hydroxylated beta-Ga2O3 (010) surface with 5.8 terminal and 5.8 bridging OH groups per square nanometre, reaction O-H* + ZnCl2 → O-ZnCl* + HCl (first ligand exchange), 1.37 nm² supercell
functional: ωB97M-V//r2SCAN+rVV10
remark: r2SCAN+rVV10 missed its lab check on barriers; a higher saddle may lie on the way; a lower path may exist; the saddle covers only a later part of the step; the saddle covers only part of the step
reverse barrier (from the adsorbed products): 0.67 eV

(10-10) face of AlN with one F adsorbed on each topmost Al site and one H on each topmost N site, etch step *Al + *NH2 + HBr(g) → *Al-Br + NH3(g) (HBr turning NH2 into NH3; once the site has reacted with 1 HBr), cell area 0.93 nm²
functional: RPBE//r2SCAN+rVV10
remark: not checked against measurements; a higher saddle may lie on the way; a lower path may exist; includes the relief of any strain from the step before; the reference surface relaxed to a lower form; the saddle covers only a later part of the step; the saddle covers only part of the step
reverse barrier (from the adsorbed products): 0.08 eV

hydroxylated hexagonal La2O3(0001), with 10.0 OH per nm², reaction O-H* + InMe3 → O-InMe2* + CH4 (first ligand exchange), 1.20 nm² cell
functional: rev-vdW-DF2//r2SCAN+rVV10
remark: r2SCAN+rVV10 missed its lab check on barriers; other bonds change too
reverse barrier (from the adsorbed products): 1.33 eV

clean anatase TiO2(001), etch step *TiBr3 + HBr(g) → *TiBr3-Br + H (on 1 O), where Br is shared with Ti (HBr splitting its H-Br bond; once the site has reacted with 3 HBr), 1.28 nm² supercell
functional: RPBE//r2SCAN+rVV10
remark: not checked against measurements; a higher saddle may lie on the way; the product isn't quite the equation's; the saddle covers only a later part of the step; the saddle covers only part of the step; the surface is metastable, as it has a lower form
reverse barrier (from an intermediate): 1.11 eV

dimerized Ge(100)-(2×1) with one terminal Ge-Br bond per dimer atom, etch step (*Ge)2GeBr2 + H2O(g) → (*Ge)GeBr2(OH) + *GeH (H2O breaking the Ge-Ge back bond; once the site has reacted with 1 Br2), cell area 1.28 nm²
functional: RPBE//r2SCAN+rVV10
remark: r2SCAN+rVV10 missed its lab check on barriers; a higher saddle may lie on the way; includes the strain of a crowded layer; one ligand starts as a bridge to another atom; other bonds change too; the saddle covers only a later part of the step; the saddle covers only part of the step
reverse barrier: 0.60 eV

otherwise clean (110)-oriented GaSb surface, reaction AsH2* + H* → AsH* + H2(g) (elimination from an adsorbed fragment; the group's H leaves with the other site's H) at two bonded surface atoms (Ga-AsH2 and Sb-H), 1.58 nm² supercell
functional: HSE06-D3(BJ)//r2SCAN+rVV10
remark: not checked against measurements; the path's product lies well above the lowest
reverse barrier (from the adsorbed products): 1.03 eV

Si(100)-(2×1), with one Cl on each dimer atom, etch step Cl(g) → Cl (on its neighbour Si), with the surface's Si-Si parted (the first reaction of Cl• near the C-Si back bond of (*Si)2CCl2; once the site has reacted with 1 Cl2; C in place of the reacting Si atom), 1.18 nm² cell
functional: HSE06-D3(BJ)//r2SCAN+rVV10
remark: this method missed its lab check on barriers; a lower path may exist; another bond may react more easily; includes the strain of a crowded layer; its electronic state is in doubt; semilocal DFT tends to lower or remove radicals' barriers; the etchant has already bound at the start; the path was followed in a higher electronic state; the saddle covers only part of the step; the saddle may be that of another motion
reverse barrier: 1.45 eV

O vacancy near the interface of SiO2 on polar 4H-SiC surfaces, 5.2 Å into the amorphous SiO2 from interface 1, the Si face, (0001), of 4H-SiC against SiO2, total charge +1, reaction: Si-H-Si → Si-Si + H on a nearby anion
functional: r2SCAN meta-GGA
remark: one path at one site in one model; the products have a lower arrangement; not checked against measurements
reverse barrier: 1.40 eV
reaction energy (final less initial state): 1.07 eV

an O dangling bond (backed by two Al) near the interface of amorphous Al2O3 on monolayer MoS2, 1.6 Å into the amorphous Al2O3 from interface 1, total charge 0, reaction: O-H + H′2 → O-H′ + HH′
functional: r2SCAN+rVV10
remark: one path at one site in one model; an end point may not be fully relaxed; more than one step, with one saddle converged; not checked against measurements
reverse barrier: 1.52 eV

β-Si3N4(0001) slab capped with 6.0 NH2/nm² and 6.0 NH/nm², etch step (*N)SiF3 + H(g) → *N• + SiHF3(g) (H• breaking the last Si-N back bond, from the Si side; once the site has reacted with 2 HF), cell area 1.50 nm²
functional: r2SCAN+rVV10
remark: this method missed its lab check on barriers; a lower path may exist; any barrier to the etchant's arrival is left out; semilocal DFT tends to lower or remove radicals' barriers; the saddle covers only a later part of the step; the saddle covers only part of the step
reverse barrier (from the adsorbed products): 0.27 eV

amorphous SiO2 with 4.1 OH per nm², etch step (*O)2Si(OH)2 + HF(g) + NH3(g) → (*O)SiF(OH)2 + *OH + NH3(g) (HF breaking the Si-O back bond, with NH3 as the proton's relay), at a site where one Si atom starts bonded to O at 1.60, O at 1.63, O at 1.64, O at 1.64 Å, 1.45 nm² cell
functional: rev-vdW-DF2//r2SCAN+rVV10
remark: r2SCAN+rVV10 missed its lab check on barriers; a higher saddle may lie on the way; one patch of a glass that a learned potential made; one site of one small amorphous model; the saddle covers only a later part of the step; the saddle covers only part of the step; the surface is metastable, as it has a lower form
reverse barrier (from the adsorbed products): 0.09 eV

otherwise H-terminated 4H-SiC(0001) with bilayer steps, reaction AlCl3(g) → AlCl2* + Cl* (dissociative adsorption) at two neighbouring atoms of a step's edge (bare C and bare C), 2.62 nm² supercell
functional: RPBE//r2SCAN+rVV10
remark: r2SCAN+rVV10 missed its lab check on barriers; a higher saddle may lie on the way; a spin crossing wasn't calculated; the saddle covers only a later part of the step; the saddle covers only part of the step
reverse barrier: 0.05 eV

otherwise clean (10-10)-oriented InN surface, reaction C2H5* → H* + C2H4(g) (β-hydride elimination; the group's β H atom goes to a surface N atom that is three or more bonds from its site) at two bonded surface atoms (In-C2H5 and N-H), 1.61 nm² supercell
functional: HSE06-D3(BJ)//r2SCAN+rVV10
remark: not checked against measurements; its electronic state is in doubt
reverse barrier (from the adsorbed products): 1.12 eV

As dangling bond with one As, one Ga and one In back-bond near the Al2O3/As-terminated In0.5Ga0.5As(001) interface, 1.4 Å into the In0.5Ga0.5As from interface 2, the lower As-terminated (001) face of In0.5Ga0.5As against Al2O3, total charge 0, reaction: As-H + H2O → As-OH + H2
functional: RPBE
remark: one path at one site in one model; an end point may not be fully relaxed; may include a change elsewhere in the stack; more than one step, with one saddle converged; not checked against measurements
reverse barrier: 0.48 eV

regular Si–Si bond near the relaxed Si0.25Ge0.75(001)/SiO2 interface, 0.7 Å into the Si0.25Ge0.75 from interface 2, total charge 0, reaction: Si-Si + H2O → Si-OH + H-Si
functional: RPBE
remark: one path at one site in one model; the bonds that change differ from those named; not checked against measurements
reverse barrier: 1.36 eV

(10-10) face of GaN with no preadsorbed species, etch step CF3I(g) → CF3 (on 1 Ga) + I (on 1 Ga), where the CF3 is held only through its F, with no bond from its C to the surface (CF3I breaking its C-I bond), cell area 0.99 nm²
functional: HSE06-D3(BJ)//r2SCAN+rVV10
remark: not checked against measurements; a far lower form of the product probably exists
reverse barrier: 0.05 eV

Si4O5N2 on a Si(001) substrate, Si dangling bond (backed by three Si, a model of the Pb1 centre) near the interface, 1.0 Å into the Si from interface 2, total charge +1, reaction: Si-H → H in one of that atom's back bonds
functional: HISS
remark: one path at one site in one model; the bonds that change differ from those named; the same calculation in HSE06 missed its lab check
reverse barrier: 0.51 eV

O vacancy near the interface of SiO2 on polar GaN surfaces, 3.0 Å into the amorphous SiO2 from interface 1, the Ga face, (0001), of GaN against SiO2, total charge 0, reaction: among the atoms of Si-Si + a free H atom, a step that breaks Ga-O and forms Si-H
functional: RPBE
remark: one path at one site in one model; a more direct path may be much lower; a doubtful saddle; no saddle lies above both ends; not checked against measurements
reverse barrier: 0.57 eV

(111) face of Cu2O with no preadsorbed species, etch step *Cu + *OH + HBr(g) → *Cu-Br + H2O(g) (HBr turning OH into H2O; once the site has reacted with 1 HBr), cell area 1.24 nm²
functional: RPBE//r2SCAN+rVV10
remark: not checked against measurements; a barrierless path may exist; a higher saddle may lie on the way; the saddle covers only a later part of the step; the saddle covers only part of the step; the surface is metastable, as it has a lower form
reverse barrier (from the adsorbed products): 1.35 eV

•Si≡SiO2 dangling-bond center close to the interface between SiO2 and (110)-oriented Si0.75Ge0.25 biaxially strained to Si, 1.4 Å into the amorphous SiO2 from interface 1, total charge 0, reaction: Si-H + HCl → Si-Cl + H2
functional: HSE06 hybrid DFT
remark: one path at one site in one model; the products have a lower arrangement; not checked against measurements
reverse barrier: 1.62 eV
reaction energy (final less initial state): -0.29 eV

uncovered Ta(110) surface, reaction Ti(NMe2)3* → Ti(NMe2)2* + NMe2* (further dissociation; following Ti(NMe2)4 → Ti(NMe2)3* + NMe2*; the grafted Ti is bonded to three Ta of the surface), 1.23 nm² supercell
functional: rev-vdW-DF2//r2SCAN+rVV10
remark: not checked against measurements; a structure isn't fully relaxed; its electronic state is in doubt; the starting surface has a lower form
reverse barrier: 0.02 eV

Si dangling bond back-bonded to one Ge, one O and one Si near the interface of HfO2/SiO2 on Si0.5Ge0.5(001) pseudomorphically strained to Si, 0.4 Å into the Si0.5Ge0.5 from interface 4, the lower (001) face of Si0.5Ge0.5 against SiO2, total charge 0, reaction: among the atoms of Si• + HF, a step that breaks Hf-F and forms Si-F
functional: LC-ωPBE
remark: one path at one site in one model; a more direct path may be much lower; the products have a lower arrangement; not checked against measurements
reverse barrier: 1.02 eV

dangling bond on a germanium atom with two Ge and one O nearest neighbors, in the vicinity of the HfO2/Ge(001) interface, 0.4 Å into the Ge from interface 2, the lower (001) face of Ge against HfO2, total charge 0, reaction: Ge• + H2O → Ge-OH + H
functional: HISS
remark: one path at one site in one model; the released atom ends up bonded, not free; may include a change elsewhere in the stack; the climb out of an intermediate well exceeds this barrier; more than one step, with one saddle converged; not checked against measurements
reverse barrier: 0.41 eV

dangling bond on a silicon atom with two Si and one O nearest neighbors, in the vicinity of the SiO2/Si(001) interface, 1.2 Å into the Si from interface 1, total charge 0, reaction: Si-H → bare Si + H on a nearby anion
functional: RPBE
remark: one path at one site in one model; the products have a lower arrangement; the same calculation in HSE06 missed its lab check
reverse barrier: 0.16 eV
reaction energy (final less initial state): 2.45 eV

otherwise clean (10-10)-oriented In0.25Ga0.75N surface, reaction Mg(C5H5)2(g) + NH2* → NH(MgC5H5)* + C5H6(g) (exchange with a surface group; the two bonds swap partners) at a surface Ga atom, with an H-terminated N neighbour, 1.39 nm² supercell
functional: r2SCAN+rVV10
remark: not checked against measurements; a higher saddle may lie on the way; a lower path may exist; crowded by its periodic images; one random arrangement of the alloy; the saddle covers only a later part of the step; the saddle covers only part of the step
reverse barrier (from the adsorbed products): 0.47 eV

a Si dangling bond (backed by two Si and one O) near the interface of HfO2 on Si(001), 0.4 Å into the Si from interface 1, the upper (001) face of Si against HfO2, total charge 0, reaction: Si• + H2S → Si-SH + H
functional: LC-ωPBE
remark: one path at one site in one model; the bonds that change differ from those named; the released atom ends up bonded, not free; not checked against measurements
reverse barrier: 0.69 eV

Ru(0001) with a terrace I coverage of 1.0 nm⁻², etch step *RuI + *I → RuI2(g) (the Ru is an adatom, and takes I from the terrace), 1.01 nm² supercell
functional: rev-vdW-DF2//r2SCAN+rVV10
remark: not checked against measurements; its electronic state is in doubt
reverse barrier (from the adsorbed products): 0.06 eV

uncovered Mo(110) surface, reaction Cu(acac)2 → Cu(acac)* + acac* (dissociative adsorption), 1.12 nm² supercell
functional: rev-vdW-DF2//r2SCAN+rVV10
remark: r2SCAN+rVV10 missed its lab check on barriers; a higher saddle may lie on the way; a lower path may exist; crowded by its periodic images; the saddle covers only a later part of the step; the saddle covers only part of the step; the saddle may be that of another motion
reverse barrier: 0.61 eV

dangling bond on a silicon atom with two Si and one O nearest neighbors, in the vicinity of the HfSiO4/Si(001) interface, 0.6 Å into the Si from interface 2, the lower (001) face of Si against HfSiO4, total charge 0, reaction: Si-H + HF → Si-F + H2
functional: HISS
remark: one path at one site in one model; an end point may not be fully relaxed; more than one step, with one saddle converged; HSE06 and r2SCAN have different tops; not checked against measurements
reverse barrier: 1.80 eV

clean zincblende ZnS(110), etch step *ZnBr + HBr(g) → *ZnBr-Br + H (on 1 S), where Br is shared with Zn (HBr splitting its H-Br bond; once the site has reacted with 1 HBr), 1.22 nm² supercell
functional: RPBE//r2SCAN+rVV10
remark: not checked against measurements; a higher saddle may lie on the way; the saddle covers only a later part of the step; the saddle covers only part of the step
reverse barrier: 0.32 eV

noncrystalline Ta2O5 surface with 4.7 OH per 100 Å², etch step *Ta + *OH + HI(g) → *Ta-I + H2O(g) (HI turning OH into H2O), before the step the site Ta has bonds to O of 1.86, 1.90, 1.93, 1.97, 2.16 and 2.17 Å, 1.27 nm² slab cell
functional: RPBE//r2SCAN+rVV10
remark: not checked against measurements; a higher saddle may lie on the way; one patch of a glass that a learned potential made; the saddle covers only a later part of the step; the saddle covers only part of the step; the surface is metastable, as it has a lower form
reverse barrier (from the adsorbed products): 0.14 eV

dangling bond on a germanium atom with two Ge and one O nearest neighbors, in the vicinity of the GeO2/Ge(001) interface, 0.9 Å into the Ge from interface 1, total charge 0, reaction: Ge-H + NH3 → Ge-NH2 + H2
functional: r2SCAN+rVV10
remark: one path at one site in one model; the bonds that change differ from those named; an end point may not be fully relaxed; may include a change elsewhere in the stack; more than one step, with one saddle converged; not checked against measurements
reverse barrier: 1.93 eV